Simulation summary

Task: estimate the ωB97M(2)//PBE0-D3(BJ) result for the gas-phase reaction GaH2(SH) → GaH2 + SH (remark: not checked against measurements).
Answer: ΔH_diss(298 K) of the bond 372.6 kJ/mol

Q: What does r2SCAN+rVV10 give for oxygen-deficient Nd-doped rutile TiO2 (2 Ti-site Nd and 1 O vacancy in 8 f.u.) (lowest-energy configuration found, zero stress, space group P1) (remark: not checked against measurements; the rutile cell is partly reconstructed)?
A: The mean bond distance around Ti is 1.895 angstrom, the shortest Ti bond length is 1.732 angstrom, the ECoN(Ti) is 4.8, the largest Ti displacement magnitude u_max from ideal positions is 0.71 angstrom, the mean bond distance around Nd is 2.377 angstrom and the shortest Nd bond length is 2.275 angstrom.

Task: estimate the r2SCAN + T-matrix and Boltzmann transport result for a H interstitial in c-BN (charge state q = 0, spin S = 1/2, defect density 1×10²⁰ cm⁻³) (remark: this method missed its lab check; leaves out scattering by the defect's spin or reorientation).
Answer: κph at 300 K for a 20 nm phonon-boundary scattering length 59.4 W/mK, κph at 300 K for a 100 nm phonon-boundary scattering length 158 W/mK and κph at 300 K for a 1000 nm phonon-boundary scattering length 331 W/mK

Task: estimate the transition-state theory on HSE06-D3(BJ)//r2SCAN+rVV10 result for MoCl5 adsorbed on NH2-covered SiO2(101) in the α-cristobalite phase with an areal density of 4.9 NH2/nm² (supercell area of 1.63 nm²) (remark: not checked against measurements; the slab has a lower form; the surface is metastable, as it has a lower form).
Answer: Arrhenius activation energy of molecular desorption at 250 °C 1.58 eV, log10 of the first-order rate constant for molecular desorption in s⁻¹ at 150 °C -0.7, log10 of the first-order rate constant for molecular desorption in s⁻¹ at 250 °C 2.9, log10 of the first-order rate constant for molecular desorption in s⁻¹ at 350 °C 5.4 and log10 of the first-order rate constant for molecular desorption in s⁻¹ at 450 °C 7.1

Task: estimate the LDA on r2SCAN+rVV10 geometries result for a free-standing (001) slab of polar orthorhombic (Pca21) Hf0.5Zr0.5O2 with 6 cation layers (polar axis c, Hf and Zr in alternate planes, 1×2 cell, with 2 × (OH⁻ added on the positive face and H⁺ added on the negative face), doped with 1 Ti for Hf per 53 Å² cell, dopants in the outermost cation layer at the polarization's positive face) (remark: not checked against measurements; sensitive to the arrangement of H).
Answer: change in the vacuum level difference across the slab relative to the undoped slab (positively polarised face minus negatively polarised face) -0.09 eV

Task: estimate the HSE06 on r2SCAN geometries result for an In atom (bonded to 6 O at 2.12 to 2.35 Å) in amorphous In-Ga-Zn oxide (In:Ga:Zn = 2:2:1) (defect-free, quenched sample 3) (remark: such values missed their lab check, which had only other elements; a learned potential made the glass).
Answer: ¹¹⁵In C_Q -176 MHz

Task: estimate the r2SCAN+rVV10 result for a surface Zr atom (bonded to 8 O; 1.9 Å below the adsorbate-free surface's top heavy atom) beside intact adsorbed HCOOH on hydroxylated monoclinic ZrO2 (-111) facet with 4.5 μ-OH groups per nm² (0.75 nm⁻² coverage) (remark: at best metastable, as a reacted form is lower; a bond of the surface opens).
Answer: smallest bond length d(Zr–O) 2.08 angstrom and Zr-O bond length (max) 2.36 angstrom

Task: estimate the transition-state theory with Eckart tunneling on ωB97M-V//ωB97X-D3(BJ) result for WOCl4 + BCl3 → W(BCl2O)Cl5 (addition, gas phase) (remark: not checked against measurements; may be far slower at low pressure).
Answer: log10(k∞/cm³ molecule⁻¹ s⁻¹) at 100 °C -22.2, log10(k∞/cm³ molecule⁻¹ s⁻¹) at 200 °C -20.7, log10(k∞/cm³ molecule⁻¹ s⁻¹) at 300 °C -19.6 and log10(k∞/cm³ molecule⁻¹ s⁻¹) at 400 °C -18.9

Q: What does DD-PBE0 on HSE06 geometries give for a N atom occupying an O lattice site paired with a Si atom occupying an In lattice site in c-In2O3 (charge +3, spin 1/2, on the In site with 6 O at a mean 2.19 Å, about C1 symmetry, nucleus: O with 1 Si at 1.82 Å and 3 In at 2.20 to 2.33 Å, 2.7 Å from the atom with the most spin)?
A: The isotropic hyperfine parameter a for ¹⁷O is -10.8 MHz, the ¹⁷O dipolar hyperfine coupling T (A∥ = a_iso + 2T) is -4.38 MHz, the oxygen-17 quadrupole coupling constant (QCC) is -2.93 MHz and the atomic spin population (Voronoi partitioning) is 0.025 electrons.

Q: What does PBE0-D3(BJ)//ωB97X-D3(BJ) give for the gas-phase dissociative electron attachment e⁻ + AlH2(NEtMe) → AlH2⁻ + NEtMe (remark: not checked against measurements)?
A: The 0 K thermochemical threshold energy is 2.81 eV.

Task: estimate the r2SCAN meta-GGA result for a Zn atom (bonded to 4 O; 3.39 Å from the defect) at interstitial H (charge +1; as a hydroxyl; nearest metals In at 2.6 Å, In at 2.7 Å, Zn at 2.7 Å, Zn at 2.8 Å and Zn at 3.0 Å) in a-InGaZnO (In:Ga:Zn = 2:1:2) (remark: not checked against measurements; a learned potential made the glass; without the cell's charged background, about 0.2 eV higher per unit of positive charge; with the core hole its sign may differ).
Answer: initial-state contribution to the Zn 1s binding energy shift from the average over Zn atoms in the defect-free film 0.15 eV and Zn 1s binding energy shift without final-state effects, relative to the same atom in the absence of the defect 0.08 eV

Q: What does r2SCAN+rVV10 give for the reaction GeH4(g) → GeH3* + H* (dissociative adsorption; GeH3 goes to the Ge atom and H to the Si atom) at neighbouring atoms of two dimers in one row (bare Si and bare Ge) on clean Si(001)-(2×1) surface (surface supercell of 2.36 nm²) (remark: a state with two lone dangling bonds may have a lower, spin-polarized form)?
A: The length of the newly formed Ge-Ge bond in the product is 2.41 angstrom and the H-Si internuclear distance across the new bond in the optimized product structure is 1.49 angstrom.

Q: What does transition-state theory on rev-vdW-DF2//r2SCAN+rVV10 give for the reaction Ru(tmm)(CO)3 → C7H5O3Ru* + H* (by C-H scission; Ru(tmm)(CO)3 = tricarbonyl(trimethylenemethane)ruthenium) at a full inhibitor layer of trimethoxy(propyl)silane (bound by Si(nPr)(OMe)3 → SiC6H15O3* + ½ H2; 1.9 per nm²) on clean (0001) facet of Ru (cell footprint 1.57 nm², gas pressure set to 10 Pa) (remark: not checked against measurements; an unconfirmed saddle; assumes that the H is carried off; the inhibitors move aside, over an unknown barrier; with estimated vibrations)?
A: The log10(r_net / s⁻¹) per site at 150 °C, competing reactions neglected is -5.6, the log10(r_net / s⁻¹) per site at 250 °C, competing reactions neglected is -4.8 and the log10(r_net / s⁻¹) per site at 350 °C, competing reactions neglected is -4.2.

Task: estimate the r2SCAN+rVV10 on rescaled rev-vdW-DF2 geometries result for a single Ga dopant replacing a host atom 2.5 Å under the Mo(111) surface (remark: the same calculation in rev-vdW-DF2 missed its lab check on pure metals).
Answer: formation energy of substitutional Ga at the Mo site relative to GaH3(g) − 3/2 H2(g) and Mo(s) -1.23 eV and segregation energy E_seg with respect to the same type of site at a depth of 5.2 Å (negative if this site is favoured) 0.03 eV

Q: What does r2SCAN-D4//ωB97X-D3(BJ) give for the gas-phase ion-pair formation e⁻ + LuMe2 → LuMe⁺ + CH3⁻ + e⁻ (remark: not checked against measurements)?
A: The 0 K thermochemical threshold energy is 8.72 eV.

Q: What does harmonic transition-state theory on r2SCAN+rVV10//rev-vdW-DF2 give for PF_ads → F_ads + P_ads on the (111) surface of iridium (remark: the same calculation in rev-vdW-DF2 missed its lab check on barriers)?
A: The decadic logarithm of the forward rate coefficient in s⁻¹ at 200 °C is 0.6, the decadic logarithm of the forward rate coefficient in s⁻¹ at 300 °C is 2.7, the decadic logarithm of the forward rate coefficient in s⁻¹ at 400 °C is 4.3 and the log10 of the reverse reaction rate per site in s⁻¹ at unit coverages and 300 °C is 8.1.

Q: What does B3LYP-D4/C-PCM give for the transition state in the aqueous cleavage of the Ge-Ge bond of GeH(SiH3)2-GeH3 (a cluster model of SiGe) by HF (3 further explicit waters, etchant at 1 mol/L, direct path with no adduct; at this point: Ge-F forms, Ge-Ge breaks and 4 H transfers)?
A: The r(Ge–Ge_leaving) is 3.452 angstrom, the imaginary frequency magnitude is 807 cm-1, the Ge-F distance (forming bond) is 1.872 angstrom and the angle of the bond being formed to the leaving-group bond is 179 deg.

Task: estimate the RPBE ΔSCF on r2SCAN+rVV10 geometries result for a C atom (bonded to O and Ru, and to 2 Ru and Al of the surface; one of 3 alike) of intact adsorbed tricarbonyl(1,3-cyclohexadiene)ruthenium on bare RuAl (110) substrate (1.00 nm⁻² coverage) (remark: its lab check passed, but had no case like this).
Answer: C 1s core-level binding energy relative to EF (calibrated against one experimental peak) 285.42 eV

Task: estimate the r2SCAN+rVV10 result for Si2Cl6 adsorbed on amorphous HfO2 with 6.7 OH per nm² (coverage 0.84 per nm², intact) (remark: one small patch, and a learned potential made the glass; at best metastable, as a reacted form is lower in r2SCAN+rVV10).
Answer: energy cost of deforming the surface to its adsorbed geometry 2.09 eV, energy cost of distorting the adsorbate from its free geometry to its adsorbed geometry 3.51 eV, interaction energy of adsorbate and substrate frozen in their adsorbed geometries -7.36 eV and non-local van der Waals contribution to the adsorption energy -0.59 eV

Q: What does r2SCAN meta-GGA give for a Ga atom (bonded to 5 O; to 4 O without the defect; 3.50 Å from the defect) at interstitial H (charge -1; as a hydroxyl; nearest metals In at 2.7 Å, In at 2.8 Å, In at 2.9 Å, In at 3.0 Å and Zn at 3.1 Å) in amorphous In-Ga-Zn oxide (In:Ga:Zn = 3:1:1) (remark: such values missed their lab check; a learned potential made the glass; metals trap two of the electrons, and in HSE06 such forms are almost never as stable as charge +1; includes a lasting rearrangement of the glass)?
A: The ⁷¹Ga quadrupole coupling constant (C_Q) is 20.5 MHz and the EFG tensor asymmetry is 0.12.

Task: estimate the DD-PBE0 result for oxygen interstitial (O_i) in amorphous Ga-Zn oxide with Ga:Zn = 5:1 (site geometry at q = 0: peroxide, O(1)–Ga 1.93, 1.95 Å, O(2)–Ga 2.02, 2.04 Å, EF = EC, ½O2 reference) (remark: a learned potential made the glass; not checked against measurements, and a related check on crystals missed; a single hole may be bound too weakly; one site in one model; includes a lasting rearrangement of the glass).
Answer: defect formation energy E^f[X^q] for q = -1 -1.15 eV

Task: estimate the ωB97M-V//ωB97X-D3(BJ) result for cleavage of free GeF(NH2)⁺ into GeF and NH2 with the charge remaining on GeF (remark: not checked against measurements).
Answer: energy of dissociation at 0 K 1.67 eV

Task: estimate the ωB97X-D3(BJ) result for gaseous YMeCl2⁺ (doublet, cation of: dichloro(methyl)yttrium).
Answer: ZPVE 0.941 eV, lowest harmonic frequency 36 cm-1 and highest harmonic vibrational frequency 3249 cm-1

Task: estimate the LAK on r2SCAN geometries result for a Zn atom (bonded to 4 O at 1.90 to 2.28 Å) in amorphous InGaZnO4 of low density (5.24 g/cm³) (defect-free, quenched sample 7) (remark: such values missed their lab check; a learned potential made the glass).
Answer: nuclear quadrupole coupling constant C_Q of ⁶⁷Zn 29.9 MHz